First-principles data

Task: estimate the r2SCAN on HSE06 geometries result for a Li-on-Ga substitution (Li_Ga) in β-gallium sesquioxide (charge -1, spin 1/2, on the Ga site with 4 O at a mean 1.84 Å, about Cs symmetry).
Answer: summed spin population Σρ(Ga) -0.02 electrons, summed spin population Σρ(Li) 0.00 electrons and summed spin population Σρ(O) 1.02 electrons

Task: estimate the PBEsol on HSE06 geometries result for the In–Zn complex (In_Ga–Zn_Ga) in gallium mononitride (charge 0, spin 1/2, about Cs symmetry).
Answer: summed spin population Σρ(Ga) 0.00 electrons, summed spin population Σρ(In) 0.00 electrons, summed spin population Σρ(N) 0.95 electrons and summed spin population Σρ(Zn) 0.04 electrons

Q: What does PBEsol on HSE06 geometries give for the Ga–Ga complex (Ga_Hf–Ga_Hf) in ordered Hf0.5Zr0.5O2 [Pc] (polar orthorhombic phase, Hf and Zr in alternate (001) planes, charge -1, spin 1/2, about C1 symmetry) (remark: this charge is never the stable one)?
A: The summed spin population Σρ(Ga) is -0.01 electrons, the summed spin population Σρ(Hf) is 0.00 electrons, the summed spin population Σρ(O) is 1.01 electrons and the summed spin population Σρ(Zr) is -0.01 electrons.